First-principles data

InCuBa₂O₃S (space group P4/nmm, #129) | DFT (PBEsol) | median energy of the optical transitions 5.843 eV
YbI2 (space group Pnnm), +5.4% shear strain between [001] and [100] | HSE06+BSE | median energy of the optical transitions 6.027 eV
beta-GaSe (space group P63/mmc), +1% uniaxial strain along [0001], other dimensions held | DFT (LDA) | median energy of the optical transitions 4.455 eV
CS₂ (space group Cmce, #64), (001) biaxial strain, ε = -2.4% | DFT (LDA) (remark: doubtful: it relaxed to a cell whose proportions differ from the given one's by over 8%) | median energy of the optical transitions 3.725 eV | mean in-plane stress, positive in tension -0.267 GPa
TiAlLiSe₄ (space group I4̄, #82) | DFT (r2SCAN) | median energy of the optical transitions 4.392 eV
AuCl₃ (space group P2₁/c, #14), (001) biaxial strain, ε = +1.5% | rev-vdW-DF2 | median energy of the optical transitions 3.857 eV | energy relative to the unstrained cell 0.233 meV/atom | mean in-plane stress, positive in tension 0.202 GPa
AgLi₂F₃ (space group P3̄m1, #164), under 3 GPa | DFT (LDA) | median energy of the optical transitions 8.377 eV
Ta₂SrO₆ (space group P4/mmm, #123), (001) biaxial strain, ε = -1% | HSE06+BSE | median energy of the optical transitions 6.713 eV
BiCd₂SbO₆ (space group R3̄, #148) | HLE17 | median energy of the optical transitions 6.786 eV
CaBeO₂ (space group I4̄2d, #122) | DFT (PBEsol) | median energy of the optical transitions 9.231 eV
CaHF (space group P4/nmm) | SCAN+rVV10 | median energy of the optical transitions 9.567 eV | energy relative to the F-43m order -7.470 meV/atom
InSeO₃H (space group P1̄, #2) | DFT (PBEsol) | median energy of the optical transitions 6.704 eV
WTeO₆ (space group R3̄, #148) | evGW0@r2SCAN | median energy of the optical transitions 7.379 eV
CoCl₃ (space group C2/m, #12) | G0W0+BSE | median energy of the optical transitions 7.963 eV
SnSr₂O₄ (space group P4₂/ncm, #138), uniaxial [001] strain of +1% | DFT (PBEsol) | median energy of the optical transitions 8.377 eV | energy relative to the unstrained cell 0.630 meV/atom | uniaxial stress, positive in tension 1.482 GPa
TiCdO₃ (space group Pnma, #62) | evGW@r2SCAN | median energy of the optical transitions 7.337 eV
CdZnCaSeO₆ (space group R3, #146) | DFT (PBEsol) | median energy of the optical transitions 8.351 eV
Al₃BNP₃ (space group Cm, #8) | DFT (PBEsol) | median energy of the optical transitions 4.544 eV | shear modulus (Hill average) 59.52 GPa | Young's modulus (Hill average) 150.4 GPa | Poisson's ratio (Hill average) 0.264 | longitudinal speed of sound in a polycrystal 8.345 km/s | transverse speed of sound in a polycrystal 4.729 km/s
chalcopyrite MgSiAs₂, (100) biaxial strain, ε_∥ = -4.5%, ε_⊥ = 0 | DFT (r2SCAN) | median energy of the optical transitions 4.829 eV | energy relative to the unstrained cell 47.90 meV/atom | mean in-plane stress, positive in tension -7.973 GPa
YAgF₄ (space group P4/mmm, #123) | DFT (r2SCAN) | median energy of the optical transitions 12.14 eV
Kr (space group Fm3̄m, #225), under 6 GPa | r2SCAN+D3(BJ) | median energy of the optical transitions 13.36 eV
YSeH (space group P6̄m2, #187) | DFT (r2SCAN) | median energy of the optical transitions 5.507 eV
PdK₂Br₃Cl (space group Amm2, #38) | DFT (PBEsol) | median energy of the optical transitions 7.513 eV
Na2ScBiSe2S2 (space group P2/m), +1.5% biaxial strain in the (001) plane | DFT (LDA) | median energy of the optical transitions 3.881 eV